Crystal; Space group; System; Method; Remark; Result
clean Si0.5Ge0.5(001)-2×1; -; "band of the rock of SiH3 bonded to Si (mixed with the motion of the slab's own bonds; 2 modes per cell) at the reacting site after the step SiH4(g) → SiH3* + H* (at the two atoms of one dimer (bare Si and bare Si)), 2.5 nm² cell"; DFT-PBEsol; "not checked against measurements; the product may have lower forms"; integrated IR absorption intensity per cell, polarised along the surface normal 1.0 km/mol
the reaction Al(CH3)2* + MoCl5* → Al(CH3)2Cl* + MoCl4* on Mo(111); -; -; rev-vdW-DF2; this method puts whole depositions too far uphill; ΔEr (each adsorbed species calculated separately) -0.56 eV
clean Cu(111); -; inhibitor layer of trimethylamine (bound by NMe3 → C3H8N* + ½ H2), 1.48 nm² periodic slab model; RPBE//r2SCAN+rVV10; "r2SCAN+rVV10 missed its lab check on layers' densities and losses; this layer may not form"; "ΔE_rxn per added molecule, 0 → 0.7 nm⁻² 1.33 eV; ΔE_rxn per added molecule, 0.7 → 1.3 nm⁻² 1.54 eV; ΔE_rxn per added molecule, 1.3 → 2 nm⁻² 1.51 eV"
Al–I scission reaction Al(C5H7O2)I2* → Al(C5H7O2)I* + I* (C5H7O2 = acac) on Al/Ni-terminated NiAl(110); -; acac: acetylacetonate; r2SCAN+rVV10//rev-vdW-DF2; the same calculation in rev-vdW-DF2 missed its lab check; "Ea from the adsorbed reactant 0.26 eV; transition-state level on the energy profile, with the gas-phase reactant as zero -1.09 eV"
interfacial C at coincident Rh(111)/w-AlN(000-1) (N-terminated); -; one solute atom per 0.75 nm², with AlN strained -0.1% and -0.1% to fit a 4:3 surface-cell match at 30° rotation; DFT-r2SCAN; "this method missed its lab check; an idealized interface, with no sites tried inside the AlN; includes a transfer of charge that parted faces wouldn't have"; "Rice-Wang embrittlement energy per solute atom, signed negative for embrittlers and positive for cohesion enhancers, solute ending up on the AlN fracture surface -1.50 eV; change in ideal work of separation per unit area on solute segregation, solute remaining on the AlN surface -0.32 J m⁻²"
cuprite (Cu₂O); -; N substitutional on O, in the q = -1 charge state; DFT-r2SCAN; such values missed their lab check; O 1s XPS binding energy shift from the pristine host (initial-state approximation, one atom 3.7 Å away from the defect center) -0.57 eV
Si dangling bond back-bonded to three N atoms near the interface of Si₃N₄ on the polar faces of GaN; -; 5.1 Å into the amorphous Si3N4 from interface 2, the N face, (000-1), of GaN against Si3N4, total charge 0, reaction: Si-H + H′2 → Si-H′ + HH′; HSE06 + transition-state theory with a kT/h prefactor; "one path at one site in one model; a route with other bond changes is lower; not checked against measurements"; "base-10 logarithm of the zero-point-corrected forward rate in s⁻¹ at 125 °C -19.9; base-10 logarithm of the zero-point-corrected forward rate in s⁻¹ at 400 °C -6.3; decadic logarithm of the ZPVE-corrected rate constant of the reverse reaction in s⁻¹ at 125 °C -19.9; decadic logarithm of the ZPVE-corrected rate constant of the reverse reaction in s⁻¹ at 400 °C -6.3"
Ni_W point defect in suspended monolayer 2H-WSe₂; -; -; r2SCAN+rVV10; -; favored charge state with the Fermi energy at the gap centre 0.00 e
In-Ga-Zn oxide (amorphous, 3:1:2 metal atomic ratio); -; O atom (bonded to 2 In and 1 Ga at 1.84 to 2.14 Å), defect-free quenched configuration #2; HSE06 on r2SCAN geometries; "such values missed their lab check; a learned potential made the glass"; ¹⁷O C_Q 5.30 MHz
trisilylamine adsorbed on Si(100)-(2×1), with one H on each dimer atom; -; intact molecule, surface coverage 0.85 nm^-2; ωB97M-V//r2SCAN+rVV10; not checked against measurements; adsorption energy, negative when adsorption is favourable -0.58 eV
gas-phase dissociative ionization e⁻ + ZnMe(SH) → ZnMe⁺ + SH + 2 e⁻; -; -; B2GP-PLYP-D3(BJ)//ωB97X-D3(BJ); not checked against measurements; thermodynamic threshold energy at 0 K 10.88 eV
isolated Sc⁰–Mo⁰ atom pair; -; lowest unrestricted SCF solution located; scalar-relativistic Hartree-Fock; unlike r2SCAN's; "2M_S at R = 1.4 Å 3; 2M_S at R = 1.5 Å 3; 2M_S at R = 1.6 Å 3"
gas-phase reaction Al(Me-amd)(CH3)2 → Al(Me-amd) + C2H6; -; Me-amd: N,N'-dimethylacetamidinate; RPBE//PBE0-D3(BJ); not checked against measurements; reaction enthalpy ΔrH at T = 298 K 151.6 kJ mol⁻¹
gas-phase reaction Al(CH3)ClF → AlCl + CH3F; -; -; CCSD(T)//PBE0-D3(BJ); not checked against measurements; reaction enthalpy ΔrH at T = 298 K 344.1 kJ mol⁻¹
bare TiO₂ anatase (001); -; etch step HF(g) → F (on 1 Ti) + H (on 1 O) (HF splitting its H-F bond, starting over Ti and O), in-plane supercell area: 1.28 nm2; r2SCAN+rVV10; -; ZPE(product) − ZPE(separated reactants) 0.11 eV
amorphous In-Ga-O with In:Ga = 1:5; -; "O atom (neighbours Ga at 1.87 Å (which has 3 O), Ga at 1.88 Å (5 O), Ga at 1.94 Å (5 O); 3.18 Å from the defect) at an O vacancy (charge +1; the missing O was bonded to 1 In and 3 Ga; nearest metals Ga at 1.9 Å, Ga at 2.2 Å, Ga at 2.3 Å, In at 2.5 Å and Ga at 3.4 Å)"; LAK on r2SCAN geometries; "a learned potential made the glass; this form is never the stable one in HSE06"; "s contribution to the local spin moment in the PAW sphere 0.008 electrons; atomic p spin population (PAW sphere) 0.042 electrons"
wurtzite AlN; P6₃mc, #186; N monovacancy, charge 0, spin 1/2, about Cs symmetry, nucleus: Al with 3 N at 1.89 to 1.93 Å, 3.12 Å from the atom with the most spin, mean of 3 alike; DD-PBE0 on HSE06 geometries; -; "²⁷Al quadrupolar coupling constant 7.22 MHz; Voronoi atomic spin population ρ 0.153 electrons"
one Na atom on free-standing 1H-MoS₂ single layer with one column of S (upper and lower) substituted by O; -; as adsorbed; r2SCAN+rVV10; this method missed its lab check; normal distance to the central plane of the 2D layer 3.18 Å
H₂O on a ScSi(010) surface terminated by both Sc and Si atoms (indexed with c < a < b); -; -; r2SCAN+rVV10//rev-vdW-DF2; the same calculation in rev-vdW-DF2 missed its lab check on binding energies; "ΔG of adsorption at 200 °C and a pressure of 10 Pa, harmonic adsorbate model 0.14 eV; ΔG of adsorption at 300 °C and a pressure of 10 Pa, harmonic adsorbate model 0.34 eV; ΔG of adsorption at 400 °C and a pressure of 10 Pa, harmonic adsorbate model 0.55 eV"
ZrO2; Pca21; interstitial Ag, in the growth that favours it most, with chemical potentials relative to the elements of 0 eV for Ag; r2SCAN with HSE06 band edges; "a lower state may be missing; not checked against measurements"; "energy of formation for net charge +3 with the electron chemical potential at the VBM 0.25 eV; energy of formation for net charge +2 with the electron chemical potential at the VBM 1.24 eV; energy of formation for net charge +1 with the electron chemical potential at the VBM 2.68 eV; energy of formation for net charge 0 with the electron chemical potential at the VBM 7.07 eV; energy of formation for net charge -1 with the electron chemical potential at the VBM 11.10 eV; energy of defect formation with the Fermi level at the gap centre 5.43 eV"
a-HfO₂ slab with 6.7 surface OH per nm²; -; "reaction O-H* + MoO2Cl2 → O-MoO2Cl* + HCl at a full inhibitor layer of butanethiol (bound by BuSH + OH* → C4H9S* + H2O; 3.3 per nm²), less one molecule per cell,, cell footprint 1.19 nm², gas pressure set to 10 Pa"; transition-state theory on rev-vdW-DF2//r2SCAN+rVV10; "not checked against measurements; one patch of a glass that a learned potential made; with estimated vibrations"; "activation energy of the reaction from the adsorbed state, from the local Arrhenius slope at 400 °C 0.59 eV; log10 of the forward rate constant from the adsorbed state (s⁻¹) at 400 °C 8.8; log10(k_−1/s⁻¹) for the reverse step at 400 °C 10.3; lg of the reactive collision probability at the surface at 400 °C -2.1"
the reaction HN(CH3)2* → N(CH3)2* + H* on Si-terminated hexagonal MoSi2(10-11); -; -; rev-vdW-DF2; not checked against measurements; ΔEr (each adsorbed species calculated separately) -0.26 eV
pristine NiSi(010) in the Pnma setting with b as the smallest lattice parameter; -; "surface Ni atom (bonded to H and 5 Si, and to Si of the adsorbate; 0.2 Å above the adsorbate-free surface's top heavy atom) beside intact adsorbed trisilylamine, adsorbate coverage of 0.89 per nm²"; RPBE ΔSCF on r2SCAN+rVV10 geometries; "its lab check passed, but had no case like this; the thin slab distorts; the surface is metastable, as it has a lower form; partly dissociated, with a bond stretched by over 18%; its calibration, in a metal, may not carry over; at best metastable, as a reacted form is lower"; binding energy of the Ni 2p3/2 photoemission line (zero at the Fermi level, calibrated using one measured line) 853.14 eV
gas-phase reaction Zn(dmamp)2 → Zn(dmamp) + dmamp; -; dmamp: 1-dimethylamino-2-methyl-2-propoxo; ωB97M-V//PBE0-D3(BJ); not checked against measurements; "bond dissociation enthalpy, ΔH_298 420.8 kJ mol⁻¹; ΔrG (298 K, 1 bar) 352 kJ mol⁻¹; ΔrG (500 K, 1 bar) 302 kJ mol⁻¹; ΔrG (700 K, 1 bar) 254 kJ mol⁻¹"